Calculated properties

TlPb2InSe4 (C2/m, No. 12) / HSE06 hybrid DFT / calculated band gap: 0.61 eV